DFT results

Compound & Symmetry & Theory & Remark & ΔH$_{f}$ [eV per atom] \\
\hline
Hg$_{3}$CoTi$_{4}$ & P4/mmm, no. 123 & r2SCAN+rVV10 & - & -0.19 \\
Hf$_{2}$RbCl$_{6}$ & P-31m, no. 162 & PBEsol & - & -1.64 \\
Ba2HfOS3 & Immm & vdW-DF-cx & - & -2.62 \\
Ni$_{9}$Co$_{2}$Mn & P4/mmm, no. 123 & HSE06 & - & -0.18 \\
GaZnSbS & R3m, no. 160 & PBEsol & - & -0.36 \\
Ir$_{3}$FeTa$_{4}$ & I4/mmm, no. 139 & HSE06 & - & -0.37 \\
InPtHf & P-62m, no. 189 & r²SCAN & doubtful: it includes the strain energy of another functional's geometry & -0.85 \\
Cu$_{2}$SiS$_{2}$Te & Imm2, no. 44 & r2SCAN+D3(BJ) & doubtful: it includes the strain energy of another functional's geometry & -0.42 \\
Nb$_{2}$Ti$_{2}$Ge$_{3}$ & R-3m, no. 166 & PBEsol & - & -0.28 \\
NiTaSi$_{3}$ & Cmmm, no. 65 & PBEsol & - & -0.26 \\
AlMoVGe$_{3}$ & Cm, no. 8 & HSE06 & doubtful: it includes the strain energy of another functional's geometry & -0.17 \\
MgErCu2 & Fm-3m & PET-OMat-S (machine-learned potential) & not the ground state & -0.20 \\
ordered Na$_{3}$OCl$_{0.5}$Br$_{0.5}$ & Cmmm, no. 65 & PBEsol & - & -1.46 \\
ordered Hg$_{0.2}$Zn$_{0.8}$Se$_{0.4}$Te$_{0.6}$ & R3m, no. 160 & SCAN & doubtful: it includes the strain energy of another functional's geometry & -0.48 \\
TiTa4Re5 & P4/mmm & r²SCAN & - & -0.50 \\
TaV7 & I4/mmm & HSE06 & - & 0.03 \\
ordered MgAl$_{1.5}$Ga$_{0.5}$Te$_{4}$ & C2, no. 5 & LAK & doubtful: it includes the strain energy of another functional's geometry & -0.62 \\
Y3Pd2Ga7 & R-3m & MACE-MPA-0 (machine-learned potential) & - & -0.66 \\
AuRuZr$_{4}$ & P4/mmm, no. 123 & PBEsol & - & -0.43 \\
Mn$_{2}$Ca$_{3}$O$_{7}$ & I4/mmm, no. 139 & PBEsol & not the ground state & -2.47 \\
GaSc$_{3}$In$_{2}$N$_{6}$ & Pm, no. 6 & PBEsol & - & -0.98 \\
CdTi$_{4}$Sb & P-6m2, no. 187 & r²SCAN & - & -0.24 \\
Ba2FeNi3P8 & P-4m2 & SevenNet-l3i5 (machine-learned potential) & - & -0.70 \\
Ir$_{5}$Ge & C2/m, no. 12 & RPA@r2SCAN & doubtful: it includes the strain energy of another functional's geometry & 0.05 \\